r²SCAN molecular dynamics run on N-modified Mo(100) (15.2 N nm⁻² added to the bare surface), recoil ejection of N from the surface, kick along the outward normal to the N atom, which has 3 N-Mo bonds to the surface and is outermost, 0.79 nm² cell at 0 K, one trajectory after a recoil of 8.299 eV finished: maximum restoring force F_max on N = 6.38 eV/Å, outward normal displacement of N at peak force = 0.89 angstrom, ejection angle from the surface normal as the N clears the surface = 24 deg, in-plane Ek of the N recoil as it escapes the surface = 0.07 eV, slab KE as N clears the surface = 0.21 eV, greatest atomic displacement in the substrate at the instant the recoiling N escapes = 0.16 angstrom